TaAu5, (10-10) film, about 13 Å thick ({11-20} on the underlying hexagonal axes), with Cu for the outermost Au; PBEsol; vacuum work function 4.9 eV
MgTaRh2 in P4/mmm, (110) surface, 4.3 Å film; r2SCAN; vacuum work function 4.2 eV
PtPdTe3S, Ni_Pt defect in a sheet, site fraction 1/4; HSE12s (remark: doubtful); vacuum work function 4.5 eV
Ta2W2Mo in R-3m, (0001) surface, 13.7 Å film; r2SCAN+SOC; vacuum work function 3.8 eV
Pt2ZnGa2 in P4/mbm, (100) surface, 3.5 Å film; r2SCAN+SOC; vacuum work function 4.6 eV
cobalt platinum selenide (CoPt3Se8) in R-3m, no. 166, ultrathin sheet, 2-layer; PBEsol (remark: doubtful); vacuum work function 5.5 eV
BaPtAl2 intermetallic in R3m, no. 160, (11-20) surface, thickness t = 6.5 Å; PBEsol; vacuum work function 3.1 eV
yttrium palladium silicide (YPd2Si2), thin (100)-oriented layer, thickness ≈ 8 Å, Pt substituted for the outermost Pd; HSE06; vacuum work function 4.4 eV
hafnium selenide (Hf3Se2), ultrathin sheet; LDA; vacuum work function 4.2 eV
chromium titanium molybdenum nitride (CrTi2MoN4) in P3m1, no. 156, (11-20) surface, thickness t = 5.6 Å; HISS (remark: doubtful: this k-mesh is coarse for a metal); vacuum work function 3.5 eV
hafnium zirconium titanium selenide (Hf3ZrTiSe10), Cl_Se defect (site 2 of 10) in a sheet, site fraction 1/20; r2SCAN; vacuum work function 5.1 eV
NbSiSb (100) in P4/nmm, no. 129, thickness t = 7.3 Å; PBEsol; vacuum work function 4.4 eV
lanthanum cobalt oxyphosphide, thin (100)-oriented layer, film thickness ~10 Å; PBEsol; vacuum work function 3.7 eV
Pd2ZnIn2 intermetallic in P4/mbm, no. 127, (100) surface, thickness t = 3.4 Å; PBEsol; vacuum work function 4.3 eV
yttrium nitride (Y5N) in R-3m, no. 166, (11-20) surface, thickness t = 5.2 Å; HSE06; vacuum work function 3.0 eV
Ca3Mg4Y2 intermetallic in P-3m1, no. 164, (0001) surface, thickness t = 10.2 Å; HISS; vacuum work function 2.7 eV
Pt2GeSn in Pmmn, (100) surface, 6.0 Å film; LDA; vacuum work function 4.9 eV
RhCo3Ni2Al6 intermetallic in C2/m, no. 12, (001) surface, thickness t = 18.3 Å; PBEsol; vacuum work function 5.0 eV
Ba2Ag intermetallic, thin (100)-oriented layer, thickness ≈ 12 Å, Zn substituted for the outermost Ag; HSE06; vacuum work function 2.7 eV
nickel hafnium arsenide (NiHfAs2) in Pnma, no. 62, (001) surface, thickness t = 19.4 Å; PBEsol; vacuum work function 4.7 eV
zirconium aluminum nitride (Zr3AlN), thin (110)-oriented layer, film thickness ~10 Å; PBEsol; vacuum work function 3.3 eV
Pd5Ni intermetallic in R32, no. 155, (10-10) surface, thickness t = 8.1 Å; vdW-DF2; vacuum work function 4.9 eV
NbVS5 in P21/m, sheet, 1 layer; HSE06+D3(BJ) (remark: doubtful: the k-mesh, or the interpolation on it, may be too coarse); vacuum work function 5.0 eV
hafnium silver germanide (HfAgGe2) in P4/nmm, no. 129, (101) surface, thickness t = 3.6 Å; r2SCAN; vacuum work function 4.5 eV